DFT results

Ba3Mg2Cu2Sb4 (P-3m1) / DFT (r2SCAN) / lattice parameter a 4.683 angstrom / unit-cell edge length c 17.75 angstrom / ρ 5.295 g/cm³ / average distance from each atom to its closest neighbor 2.985 angstrom
Sc2TiZnN (P4/mmm) / DFT (r2SCAN) / lattice parameter a 4.368 angstrom / unit-cell edge length c 4.141 angstrom / ρ 4.565 g/cm³ / average distance from each atom to its closest neighbor 2.304 angstrom / d_min(Ti–first shell) 2.070 angstrom / distance from Ti to its farthest first-shell neighbor 2.070 angstrom
Ti4RuFe3 (I4/mmm, no. 139), -0.75% biaxial strain in the (001) plane / DFT (r2SCAN) / lattice parameter a 4.178 angstrom / unit-cell edge length c 23.92 angstrom / ρ 7.319 g/cm³ / average distance from each atom to its closest neighbor 2.559 angstrom / d_min(Fe–first shell) 2.548 angstrom / distance from Fe to its farthest first-shell neighbor 2.584 angstrom
Ti4WIn3 (P4/mmm, no. 123) / DFT-PBEsol / lattice parameter a 3.191 angstrom / unit-cell edge length c 13.98 angstrom / ρ 8.395 g/cm³ / average distance from each atom to its closest neighbor 2.823 angstrom
Sr2Si3 (Cmcm, no. 63), +1.2% biaxial strain in the (001) plane / DFT (r2SCAN) / lattice parameter a 4.831 angstrom / b 26.00 angstrom / unit-cell edge length c 3.989 angstrom / ρ 3.441 g/cm³ / average distance from each atom to its closest neighbor 2.757 angstrom / d_min(Si–first shell) 2.354 angstrom [experiment: unstrained Sr2Si3 (phase not stated): density 3.197 g/cm³ (X-ray)]
cadmium tin arsenide (Ama2, no. 40) / DFT (r2SCAN) / lattice parameter a 8.689 angstrom / b 8.667 angstrom / unit-cell edge length c 12.13 angstrom / ρ 5.541 g/cm³ / average distance from each atom to its closest neighbor 2.608 angstrom / d_min(Sn–first shell) 2.543 angstrom [experiment: CdSnAs2 (chalcopyrite, I-42d): density 5.72 g/cm³]
LaLuSc2Se6 (P3m1, no. 156), -4.5% uniaxial strain along [1-100] / DFT-PBEsol / lattice parameter a 4.325 angstrom / unit-cell edge length c 14.70 angstrom / ρ 5.837 g/cm³ / average distance from each atom to its closest neighbor 2.706 angstrom / d_min(La–first shell) 2.852 angstrom / distance from La to its farthest first-shell neighbor 3.335 angstrom
CaSb2VO6 (R3, no. 146) / PBE+U / lattice parameter a 5.841 angstrom / unit-cell edge length c 15.54 angstrom